Simulation summary

3C-SiC (F-43m) with S on 3.12% of the Si sites (1.5×10²¹ cm⁻³), periodic array of neutral dopants, at the undoped r2SCAN lattice, a competing form, site symmetry -43m by DFT (r2SCAN) (remark: not checked against measurements) -> E_rel vs. the preferred configuration of 3m site symmetry 0.34 eV, average bond length around S 1.825 Å, S off-center displacement 0.00 Å
2H-MoSe₂ (P63/mmc) with a substitutional Cl_Se density of 5.0×10²⁰ cm⁻³ (1.56% of the Se sublattice), bulk layered crystal, periodic array of neutral dopants, at the undoped r2SCAN+rVV10 lattice, a competing form, site symmetry m by r2SCAN+rVV10 (remark: not checked against measurements) -> E_rel vs. the preferred configuration of 3m site symmetry -0.03 eV, average bond length around Cl 2.566 Å, length of the shortest bond to chlorine 2.498 Å, maximum nearest-neighbor (NN) distance d_max of Cl 2.702 Å, Cl off-center displacement 0.10 Å, total spin moment per impurity 0.98 Bohr magnetons